Calculated properties

r²SCAN gives the (101) surface of ErCu2Si2 in I4/mmm (ending in half a plane of Er over Cu) a tensile surface stress averaged over directions of 0.6 N/m.
r²SCAN gives AgCuInF₆(001) surface in C2/c, no. 15 (terminated by half a layer of Ag over F) a tensile surface stress averaged over directions of -0.3 N/m.
r²SCAN predicts that CaAl₄(112) surface in I4/mmm, no. 139 (terminated by Al over CaAl₂) has a tensile surface stress averaged over directions of 1.7 N/m.
r2SCAN+rVV10 gives RbNaS(001) surface in P4/nmm, no. 129 (terminated by Rb over S) a tensile surface stress averaged over directions of 0.5 N/m.